{"formula": "PtSeS", "sg": "P3m1", "case": "neutral O interstitial, 36-atom cell, from the pure elements", "xc": "r2SCAN+D3(BJ)", "formation enthalpy [eV]": -0.04}
{"formula": "BaAgBi", "sg": "P63/mmc", "case": "(11-20) surface, 4.9 Å film", "xc": "r²SCAN", "theoretical electronic band gap [eV]": 1.01}
{"formula": "AgCuAl", "sg": "I4mm", "xc": "r²SCAN", "cell volume per atom [A^3/atom]": 14.3}
{"formula": "MgCdS2 (11-20)", "sg": "P3m1, trigonal", "case": "4.1-Å-thick slab", "xc": "GGA-PBEsol", "conduction band minimum below the vacuum level [eV]": 3.27}
{"formula": "diiron arsenide (Fe2As)", "sg": "P4/nmm, tetragonal", "case": "(001) slab, 11.5-Å-thick slab", "xc": "GGA-PBEsol", "mean nearest-neighbour distance [Å]": 2.383, "geometric slab thickness excluding atomic radii [Å]": 9.152, "smallest interatomic separation [Å]": 2.315}
{"formula": "La4CuNiO8", "sg": "Cmmm, orthorhombic", "xc": "GGA-PBEsol", "formation enthalpy [eV atom⁻¹]": -2.69}
{"formula": "tungsten disulfide (WS2)", "case": "freestanding sheet", "xc": "GGA-PBE", "VBM depth below vacuum [eV]": 5.72}
{"formula": "zinc blende SiGe (110)", "sg": "F-43m, cubic", "case": "d_slab = 15.7 Å, hydrogen termination", "lab value": "Si0.5Ge0.5 (alloy, amorphous): optical gap = 1.43 eV (film, hydrogenated a-Si,Ge:H, about 50 at.% Ge, magnetron sputtered, Tauc plot)", "xc": "LDA", "theoretical electronic band gap [eV]": 0.87}
{"formula": "titanium monoselenide (TiSe)", "sg": "Pnma, orthorhombic", "lab value": "TiSe (phase not stated): formation enthalpy = -222 kJ/mol (298.15 K, provisional value, uncertainty 42 kJ/mol, phase homogeneity range uncertain, calorimetry)", "xc": "SevenNet-0 (machine-learned potential)", "formation enthalpy [eV atom⁻¹]": -1.13}
{"formula": "MnVO4", "sg": "Cmmm, orthorhombic", "xc": "SevenNet-l3i5 (machine-learned potential)", "minimum optical phonon frequency ω_min at the Γ point (imaginary modes negative) [cm-1]": 141.6}
{"formula": "HfSSe", "sg": "P3m1, trigonal", "case": "Cl_S, sublattice concentration 1/9", "xc": "GGA-PBE", "remark": "doubtful", "net μ_spin per cell [μ_B]": 0.000, "largest atomic spin magnetic moment [μ_B]": 0.000}
{"formula": "GaAlPAs", "sg": "P3m1, trigonal", "xc": "HSE06@PBE", "theoretical minimum vertical band gap [eV]": 1.984}
{"formula": "phi-AgIn2 (101)", "sg": "I4/mcm, tetragonal", "case": "8.9-Å-thick slab", "xc": "GGA-PBE", "remark": "doubtful", "electronic density of states near the Fermi level (within about 0.2 eV) [states/eV per atom]": 0.390}
{"formula": "MgAg", "sg": "R-3m, rhombohedral", "case": "Zn_Mg, 6.25% Zn-doped", "xc": "GGA-PBE", "electronic density of states near the Fermi level (within about 0.4 eV) [states/eV per atom]": 0.310}
{"formula": "Zn6S5Se", "sg": "P3m1, trigonal", "case": "V_Zn[0] (site 2 of 6), supercell size: 36 atoms, reference: pure elements", "xc": "optB88-vdW", "remark": "doubtful: it includes the strain energy of another functional's geometry", "formation enthalpy [eV]": 2.80}
{"formula": "ScIn2Cu3O6 (010)", "sg": "C2/m, monoclinic", "case": "14.8-Å-thick slab", "xc": "PW91", "conduction band minimum below the vacuum level [eV]": 3.62}
{"formula": "Zn4SeTe3", "sg": "P-4m2", "xc": "GGA-PBEsol", "theoretical largest gap near E_F [eV]": 1.061, "theoretical HOMO-LUMO energy gap ΔE_HL [eV]": 1.061}
{"formula": "WMoN2", "sg": "P3m1, trigonal", "case": "B_N (site 3 of 4), 6.25% B-doped", "xc": "GGA-PBE", "a [Å]": 2.870, "unit-cell edge length c [Å]": 11.52, "mean distance between the dopant and its 6 nearest neighbours [Å]": 2.195, "ΔV_atom/V_atom [%]": 0.576}
{"formula": "TaMo3Se5S3", "case": "freestanding sheet", "xc": "GGA-PBEsol", "ΔE_mix vs. isostructural 2D Mo4Se5S3 and 2D Ta4Se5S3 [meV atom⁻¹]": 18.15}
{"formula": "Sb2SeTe2", "sg": "R3m, rhombohedral", "case": "freestanding sheet, 2 monolayers", "xc": "PBE+D3(BJ)", "remark": "doubtful", "conduction band minimum below the vacuum level [eV]": 4.90}
{"formula": "L10 FeNi", "sg": "P4/mmm, tetragonal", "xc": "vdW-DF-cx", "theoretical electronic band gap [eV]": 0.00}
{"formula": "Ga4Al2P5As", "sg": "Pmm2, orthorhombic", "xc": "GGA-PBEsol", "a [Å]": 3.879, "b-axis lattice constant [Å]": 3.880, "unit-cell edge length c [Å]": 16.44}
{"formula": "bcc Fe", "sg": "Im-3m", "case": "(110) surface, 22.0 Å film", "xc": "optB88-vdW", "electronic density of states near the Fermi level (within about 0.2 eV) [states/eV per atom]": 1.029, "spin polarisation near the Fermi level [%]": 25.51, "largest atomic spin magnetic moment [μ_B]": 2.618}
{"formula": "boron arsenide (BAs)", "sg": "P63/mmc, hexagonal", "case": "freestanding sheet, 2 monolayers", "xc": "rev-vdW-DF2", "conduction band minimum below the vacuum level [eV]": 4.82}